Computed values

crystal & case & functional & remark & result \\
\hline
a-InGaZnO₄ obtained at a quenching rate of 270 K ps⁻¹ & Zn atom (neighbours O at 1.93, 1.94, 2.03 and 2.19 Å; nearest metal Ga at 2.87 Å; 2.46 Å from the defect) at an O vacancy (charge +1; the missing O was bonded to 1 In and 3 Zn; nearest metals In at 1.8 Å, Zn at 2.2 Å, Zn at 2.4 Å, Zn at 2.5 Å and Ga at 3.5 Å) & DFT (r2SCAN) & a learned potential made the glass; it may ionize in a larger cell; this form is never the stable one in HSE06 & s-projected atomic spin population (PAW sphere) 0.005 electrons; p spin population ρ_p inside the atom's PAW sphere 0.006 electrons; d component of the site-projected spin magnetisation (PAW sphere) 0.010 electrons \\
amorphous gallium zinc oxide with an atomic Ga:Zn ratio of 5:1 & O atom (neighbours Ga at 1.86 Å (which has 4 O), Ga at 1.90 Å (4 O), Ga at 1.97 Å (3 O); 2.76 Å from the defect) at an O vacancy (charge +1; the missing O was bonded to 2 Ga and 1 Zn; nearest metals Ga at 1.8 Å, Zn at 2.0 Å, Ga at 2.7 Å, Ga at 3.2 Å and Ga at 3.7 Å) & HSE06 on r2SCAN geometries & a learned potential made the glass; this form is never the stable one in HSE06 & s-projected atomic spin population (PAW sphere) 0.010 electrons; p spin population ρ_p inside the atom's PAW sphere 0.067 electrons \\